{"compound": "V2SrO6", "space_group": "#21", "method": "r2SCAN", "splitting of the top two valence bands [eV]": 0.00}
{"compound": "Au6Cs4S5", "space_group": "#157", "method": "r2SCAN+rVV10", "splitting of the top two valence bands [eV]": 0.00}
{"compound": "Cs2LiGeBr5", "space_group": "Cmc21", "method": "r2SCAN+rVV10", "splitting of the top two valence bands [eV]": 0.00}
{"compound": "Na3LiTe2", "space_group": "P-4m2", "method": "r2SCAN+rVV10", "splitting of the top two valence bands [eV]": 0.00}
{"compound": "AlTe", "space_group": "#187", "method": "r2SCAN+rVV10", "splitting of the top two valence bands [eV]": 0.98}
{"compound": "HPC-Bi2O3", "method": "r2SCAN", "splitting of the top two valence bands [eV]": 0.14}
{"compound": "SnH6C2OSF2", "space_group": "P-1", "method": "r2SCAN+rVV10", "splitting of the top two valence bands [eV]": 0.11}
{"compound": "NbInF6", "space_group": "#166", "method": "r2SCAN", "splitting of the top two valence bands [eV]": 2.05}
{"compound": "SrB2O4", "space_group": "#14", "method": "r2SCAN", "splitting of the top two valence bands [eV]": 0.00}
{"compound": "HfRb2I5Br", "space_group": "#107", "method": "r2SCAN+rVV10", "splitting of the top two valence bands [eV]": 0.00}
{"compound": "C16H18O8Zn", "space_group": "#5", "method": "r2SCAN+rVV10", "splitting of the top two valence bands [eV]": 0.00}
{"compound": "Cs2Te3", "space_group": "#36", "method": "r2SCAN+rVV10", "splitting of the top two valence bands [eV]": 0.03}
{"compound": "tetragonal antiperovskite Li2OHCl", "method": "r2SCAN+rVV10", "splitting of the top two valence bands [eV]": 0.00}
{"compound": "Ca4SbNTe", "space_group": "Cmcm", "method": "r2SCAN+rVV10", "splitting of the top two valence bands [eV]": 0.00}
{"compound": "GaPBr", "space_group": "#166", "method": "r2SCAN+rVV10", "splitting of the top two valence bands [eV]": 0.00}
{"compound": "C16H12N2O5Zn", "space_group": "#4", "method": "r2SCAN+rVV10", "splitting of the top two valence bands [eV]": 0.00}
{"compound": "Sn2Sr4Se9", "space_group": "#55", "method": "r2SCAN+rVV10", "splitting of the top two valence bands [eV]": 0.00}
{"compound": "Ag2CeTl2S4", "space_group": "#12", "method": "r2SCAN+rVV10", "splitting of the top two valence bands [eV]": 0.07}
{"compound": "BiLi6KO6", "space_group": "#166", "method": "r2SCAN", "splitting of the top two valence bands [eV]": 0.06}
{"compound": "HgRb2SeBr6", "space_group": "#139", "method": "r2SCAN+rVV10", "splitting of the top two valence bands [eV]": 0.87}
{"compound": "Sc3LaS6", "space_group": "#11", "method": "r2SCAN", "splitting of the top two valence bands [eV]": 0.37}
{"compound": "CeRbBr5", "space_group": "#15", "method": "r2SCAN+rVV10", "splitting of the top two valence bands [eV]": 0.00}
{"compound": "C14H15N3O4S", "space_group": "#2", "method": "r2SCAN+rVV10", "splitting of the top two valence bands [eV]": 0.06}
{"compound": "SnSrSi3O9", "space_group": "#188", "method": "r2SCAN", "splitting of the top two valence bands [eV]": 0.13}
{"compound": "Na2PdH2F8", "space_group": "C2/m", "method": "r2SCAN", "splitting of the top two valence bands [eV]": 0.03}
{"compound": "DyLa2Tl3Se6", "space_group": "#12", "method": "r2SCAN+rVV10", "splitting of the top two valence bands [eV]": 0.99}
{"compound": "Ca3MoO6", "space_group": "R-3", "method": "r2SCAN", "splitting of the top two valence bands [eV]": 0.01}
{"compound": "HfKRbS3", "space_group": "#15", "method": "r2SCAN+rVV10", "splitting of the top two valence bands [eV]": 0.01}
{"compound": "hexagonal Ge2Sb2Te5", "space_group": "#164", "method": "r2SCAN+rVV10", "splitting of the top two valence bands [eV]": 0.43}
{"compound": "TlPmSe2O6", "space_group": "#15", "method": "r2SCAN", "splitting of the top two valence bands [eV]": 0.00}
{"compound": "Mg2Tl3F7", "space_group": "#139", "method": "r2SCAN", "splitting of the top two valence bands [eV]": 0.22}
{"compound": "Sr6P3N", "space_group": "R-3", "method": "r2SCAN+rVV10", "splitting of the top two valence bands [eV]": 0.07}